First-principles data

According to WC, Mg2TeS (space group P4/mmm) (remark: doubtful: it includes the strain energy of another functional's geometry) has an alloy formation enthalpy from the Fm-3m parent compounds MgTe and MgS of 141.2 meV atom⁻¹.